Task: estimate the GGA-PBEsol result for Nb2AuC in #166.
Answer: formation energy -0.48 eV atom⁻¹

Q: What does r²SCAN+D4 give for Ga2NP in #31?
A: The formation energy is -0.38 eV atom⁻¹.

Task: estimate the rVV10 result for LiYCl4 in C2/m.
Answer: formation energy -2.33 eV atom⁻¹

Task: estimate the r²SCAN-L result for CaScTeSe in #160 (remark: doubtful: it includes the strain energy of another functional's geometry).
Answer: formation energy -1.69 eV atom⁻¹

Task: estimate the r²SCAN result for Cs2GaScO4 in #10.
Answer: formation energy -2.16 eV atom⁻¹

Task: estimate the r²SCAN result for Sr4MgCdP2As2 in Pm.
Answer: formation energy -1.13 eV atom⁻¹

Task: estimate the r²SCAN+D3(BJ) result for Ba3PtAu2As3 in #155.
Answer: formation energy -1.10 eV atom⁻¹

Q: What does LDA give for Ga3AlNAs3 in P3m1 (remark: doubtful: it includes the strain energy of another functional's geometry)?
A: The formation energy is -0.20 eV atom⁻¹.

Task: estimate the PET-OMat-S (machine-learned potential) result for Y5B in #166.
Answer: formation energy 0.05 eV atom⁻¹

Q: What does HSE give for Ti2Ta2N3 in #139?
A: The formation energy is -1.40 eV atom⁻¹.

Task: estimate the SCAN+rVV10 result for LaYO2BrI in #44.
Answer: formation energy -3.32 eV atom⁻¹

Task: estimate the LDA result for K2Al2SeS3 in P1 (remark: doubtful: it includes the strain energy of another functional's geometry).
Answer: formation energy -1.27 eV atom⁻¹

Q: What does r²SCAN give for Hf3Ru2Fe in #123?
A: The formation energy is -0.62 eV atom⁻¹.

Q: What does GGA-PBEsol give for NiB in #63?
A: The formation energy is -0.30 eV atom⁻¹.
Measurements on it find a formation enthalpy of -46.4 kJ/mol (orthorhombic, 298 K).

Q: What does LDA give for LiScRhSb in F-43m?
A: The formation energy is -0.93 eV atom⁻¹.

Task: estimate the r²SCAN+SOC result for LaAgCu4 in #216.
Answer: formation energy -0.15 eV atom⁻¹

Q: What does mBEEF give for PtNi3Si2 in #99?
A: The formation energy is -0.58 eV atom⁻¹.

Task: estimate the r²SCAN result for Ag2AlBTe2Se2 in #5.
Answer: formation energy -0.27 eV atom⁻¹

Q: What does HSE give for ZrNbSi2O7 in #5 (remark: doubtful: it includes the strain energy of another functional's geometry)?
A: The formation energy is -2.73 eV atom⁻¹.

Task: estimate the PET-OMat-S (machine-learned potential) result for CaIn2Se4 in I422.
Answer: formation energy -0.88 eV atom⁻¹

Task: estimate the r²SCAN result for Ba2Zn2SiSn in #187.
Answer: formation energy -0.53 eV atom⁻¹

Task: estimate the SevenNet-0 (machine-learned potential) result for Al5P3AsSb in #160.
Answer: formation energy -0.49 eV atom⁻¹

Task: estimate the HSE result for SrPdPt2O6 in #65.
Answer: formation energy -1.06 eV atom⁻¹

Task: estimate the r²SCAN+SOC result for Ti2AlC in R-3m.
Answer: formation energy -0.78 eV atom⁻¹

Task: estimate the GGA-PBEsol result for AlCdPt2In2 in #115.
Answer: formation energy -0.49 eV atom⁻¹

Task: estimate the PET-OMAD-S+D3(BJ) (machine-learned potential) result for Ga2Se3 in #12.
Answer: formation energy -0.46 eV atom⁻¹
In experiments on Ga2Se3 (phase not stated), the formation enthalpy is -406 kJ/mol, or -0.8416 eV/atom.

Q: What does LAK give for AgCuAl2Se4 in I-4 (remark: doubtful: it includes the strain energy of another functional's geometry)?
A: The formation energy is -0.74 eV atom⁻¹.

Task: estimate the GGA-PBEsol result for half-Heusler TiIrSb in #216.
Answer: formation energy -0.79 eV atom⁻¹

Q: What does r²SCAN+D3(BJ) give for Fe2Ta2TeSe5 in #6 (remark: not the ground state)?
A: The formation energy is -0.61 eV atom⁻¹.

Task: estimate the r²SCAN result for BaAgSn in #129.
Answer: formation energy -0.51 eV atom⁻¹

Task: estimate the MS2 result for YHfPt4Ga2 in P-6m2 (remark: doubtful: it includes the strain energy of another functional's geometry).
Answer: formation energy -1.03 eV atom⁻¹

Task: estimate the LAK result for BaSrSnO4 in #63 (remark: doubtful: it includes the strain energy of another functional's geometry).
Answer: formation energy -2.69 eV atom⁻¹